First-principles data

According to r²SCAN, substitutional arsenic neighboring substitutional nitrogen in cubic diamond (carbon) (q = +1, point group Cs) has an average distance between the defect N atom and 2 neighboring C atoms of 1.439 Å and a net spin magnetic moment of 1 Bohr magnetons.